GaScN2 in C2/m by PET-MAD-S 1.6+D3(BJ) (machine-learned potential) → formation energy -1.26 eV per atom
HfSe$_4$Sn in P$\bar{3}$m1 by rev-vdW-DF2 (remark: doubtful: it includes the strain energy of another functional's geometry) → formation energy -0.84 eV per atom
Al$_3$InO$_6$ in Pc by r2SCAN (remark: doubtful: it includes the strain energy of another functional's geometry) → formation energy -2.88 eV per atom
Ga$_3$LuO$_6$ in Cm by PBEsol → formation energy -2.39 eV per atom